## ScMn2Ga5(114) surface [I4/mmm]
DFT (r2SCAN) results
E_surf: 1.14 J m⁻²

## Ba2YF7(11-1) surface [C2/c]
DFT (r2SCAN) results
E_surf: 0.46 J m⁻²

## HgCd3Te4(100) surface [P-43m]
r²SCAN+rVV10 results
E_surf: 0.34 J m⁻²

## SrPtGe [P213], (201) surface
r²SCAN+rVV10 results
E_surf: 1.14 J m⁻²

## V2PtC(10-12) surface [P6_3/mmc]
DFT (r2SCAN) results
E_surf: 2.45 J m⁻²

## Ti2GaSi3 [Amm2], (001) surface
DFT (r2SCAN) results
E_surf: 1.87 J m⁻²

## YWN2(221) surface [P-1]
DFT (r2SCAN) results
remark: perhaps lowered by a distortion
E_surf: 1.25 J m⁻²

## Ta5Ga3(211) surface [I4/mcm]
DFT (r2SCAN) results
E_surf: 2.51 J m⁻²

## Ga2S5(11-2) surface [C2/m]
r²SCAN+rVV10 results
remark: perhaps lowered by a distortion
E_surf: 0.19 J m⁻²

## Hg2In5Te2 [Cmce], (001) surface
r²SCAN+rVV10 results
E_surf: 0.46 J m⁻²

## Pd5Te2 [C2/m], (20-1) surface
r²SCAN+rVV10 results
E_surf: 0.99 J m⁻²

## Sc3MgRh4(01-15) surface [R-3m]
DFT (r2SCAN) results
E_surf: 1.98 J m⁻²

## ScFe4Si2(211) surface [Pnnm]
DFT (r2SCAN) results
E_surf: 2.12 J m⁻²

## ilmenite-type MgGeO3 [R-3], (10-14) surface
r²SCAN+rVV10 results
E_surf: 1.59 J m⁻²

## Y2Mn2O7 [Fd-3m], (331) surface
DFT (r2SCAN) results
remark: may be polar
E_surf: 1.53 J m⁻²

## Fe2Co4GaSi [R-3m], (0001) surface
DFT (r2SCAN) results
E_surf: 2.65 J m⁻²

## Sr2CaAs2(121) surface [Ibam]
r²SCAN+rVV10 results
E_surf: 0.72 J m⁻²

## cubic strontium molybdate(IV) [Pm-3m], (211) slab
DFT (r2SCAN) results
E_surf: 1.54 J m⁻²

## Co3Te8(10-10) surface [R-3]
r²SCAN+rVV10 results
E_surf: 0.53 J m⁻²

## Ba3Pt2Zn2As4(41-1) surface [C2/m]
DFT (r2SCAN) results
E_surf: 0.50 J m⁻²

## YNi3(10-14) surface [R-3m]
DFT (r2SCAN) results
E_surf: 1.88 J m⁻²

## Ba4Nb2O9(11-20) surface [P-62m]
DFT (PBEsol) results
E_surf: 0.66 J m⁻²

## CaNi2F6(11-22) surface [P-31m]
r²SCAN+U results
E_surf: 0.77 J m⁻²

## Rb12Au6O(10-10) surface [R-3]
r²SCAN+rVV10 results
E_surf: 0.19 J m⁻²